Simulation summary

compound  space group  system  functional  calculated largest spacing between adjacent energy levels near the Fermi level [eV]  calculated occupied-unoccupied gap [eV]  lab value
SiO2  P1  neutral Si vacancy (site 3 of 4), 24-atom cell  GGA-PBEsol  3.514  0.295  undoped SiO2 (amorphous, fused silica): band gap 9.0 eV (298 K)